First-principles data

In2AlP2As [P3m1, #156], neutral As vacancy, 24-atom cell
functional: HSE06
remark: doubtful
net spin moment of the cell: 0.500 μB
largest spin moment on one atom: 0.061 μB

BaThBr6 [Pmma, #51], neutral Cu interstitial, 32-atom cell
functional: PBE0
net spin moment of the cell: 1 μB
largest spin moment on one atom: 0.133 μB

Pb2AlNbO6 [P4/mmm, #123], neutral O vacancy (next to 2 Al), 30-atom cell
functional: PW91
remark: doubtful
net spin moment of the cell: 0.339 μB
largest spin moment on one atom: 0.037 μB

4H-SiC [P63mc, #186], N on the C site (site 2 of 2), 1 in 16
functional: PBEsol
remark: doubtful
net spin moment of the cell: 0.182 μB
largest spin moment on one atom: 0.011 μB

ordered Sn0.5Si0.5O2 [Cmmm, #65], N on the O site (4-fold site), 3.12% N
functional: PBEsol
net spin moment of the cell: 1 μB
largest spin moment on one atom: 0.608 μB

ZrSnS4 [P3m1, #156], Sb on the S site (site 4 of 4), 1 in 16
functional: HSE06
remark: doubtful
net spin moment of the cell: 1 μB

ordered In0.5Al0.5N [P3m1, #156], neutral Al vacancy, 36-atom cell
functional: PBEsol
remark: doubtful: the moment doesn't fit the electron count, so bands are partly filled on this k-mesh
net spin moment of the cell: 2.871 μB
largest spin moment on one atom: 0.424 μB

cubic RbCdF3 [Pm-3m], neutral Cd vacancy, 40-atom cell
functional: optB88-vdW
remark: doubtful: the moment doesn't fit the electron count, so bands are partly filled on this k-mesh
net spin moment of the cell: 0.613 μB
largest spin moment on one atom: 0.042 μB